When a 2D sheet of rhombohedral zinc telluride (ZnTe) [R-3m, #166] (1 layer) is calculated with r2SCAN+D3(BJ), the conduction band minimum below the vacuum level is 3.9 eV. Experiment gives ZnTe (zincblende, F-43m) an electron affinity of 3.53 eV (300 K).
When the (110) face of monoclinic strontium technetium oxide SrTcO3 [C2/m, #12] (10.4 Å film) is calculated with HSE06, the conduction band minimum below the vacuum level is 2.6 eV.